Formula; Symmetry; System; Method; Binding energy between chains from HSE06 with Tkatchenko–Scheffler dispersion [meV/Å]
Sc₃Zr₃Si₂P₄S₂₄Cl; P1; scheme: MBD-FI, parts: chains; HSE06+TS (on r2SCAN+rVV10's structures); 450